DFT results

| compound | space group | case | theory | remark | result |
|---|---|---|---|---|---|
| trigonal Ir2Rh7 | P-31m | (11-20) surface plane, film thickness 7.0 Å | HSE06 | doubtful | density of states within about 0.2 eV of the Fermi level 0.900 states/eV per atom |
| monoclinic Co7Ga3 | C2/m | (010) surface plane, film thickness 4.0 Å | HSE06 | doubtful: the cells may be in different spin or electronic states, so their differences needn't come from the stated change | density of states within about 0.2 eV of the Fermi level 0.224 states/eV per atom; spin polarisation near the Fermi level 19.93 %; largest spin moment on one atom 2.197 μB |
| TaGa2Al | I4/mmm | - | MS-B86bl | - | density of states within about 0.2 eV of the Fermi level 0.185 states/eV per atom; mean Fermi velocity 3.519 10⁵ m/s |
| tetragonal FePtTi2 | P4/mmm | (110) surface plane, film thickness 4.0 Å | PBEsol | - | density of states within about 0.2 eV of the Fermi level 0.875 states/eV per atom |
| ZrNiAl-type LaPdSn | - | (10-10) surface plane, film thickness 13.1 Å | r²SCAN+SOC | - | density of states within about 0.2 eV of the Fermi level 0.492 states/eV per atom |
| orthorhombic AgPt5Zn6 | Cmmm | (010) surface plane, film thickness 6.0 Å | PBEsol | - | density of states within about 0.2 eV of the Fermi level 0.317 states/eV per atom |
| Ti2AlO5 | Cmcm | (001) surface, 9.7 Å film | LDA | - | density of states within about 0.2 eV of the Fermi level 0.505 states/eV per atom |
| tetragonal AuNi | P4/nmm | (001) surface plane, film thickness 6.9 Å | HSE06 | - | density of states within about 0.2 eV of the Fermi level 0.277 states/eV per atom; spin polarisation near the Fermi level -21.50 %; largest spin moment on one atom 0.833 μB |
| tetragonal Ni5Sc4Zr | P4/mmm | (101) surface plane, film thickness 12.2 Å | PBEsol | - | density of states within about 0.2 eV of the Fermi level 0.797 states/eV per atom |
| CdSn4Te5 | I4/mmm | (001) surface, 15.5 Å film | BEEF-vdW | - | density of states within about 0.2 eV of the Fermi level 0.142 states/eV per atom |
| cubic PPd2 | Fm-3m | (111) surface plane, film thickness 9.8 Å | HSE06 | - | density of states within about 0.2 eV of the Fermi level 0.373 states/eV per atom |
| tetragonal CuY3 | P4/mmm | (110) surface plane, film thickness 9.8 Å | PBEsol | - | density of states within about 0.2 eV of the Fermi level 1.441 states/eV per atom |
| hexagonal BaPPd | P-6m2 | (11-20) surface plane, film thickness 10.4 Å | HSE06 | - | density of states within about 0.2 eV of the Fermi level 0.517 states/eV per atom |
| hexagonal CuPbY | P6_3mc | (10-10) surface plane, film thickness 7.9 Å | r²SCAN | - | density of states within about 0.2 eV of the Fermi level 0.522 states/eV per atom |
| Ag3Au2 | - | (100)-oriented slab, approx. thickness 10 Å, Cd instead of the outermost Ag | HSE06 | doubtful | density of states within about 0.2 eV of the Fermi level 0.276 states/eV per atom |
| orthorhombic Co2Sc2Si | Immm | (100) surface plane, film thickness 5.6 Å | HSE06 | - | density of states within about 0.2 eV of the Fermi level 0.463 states/eV per atom |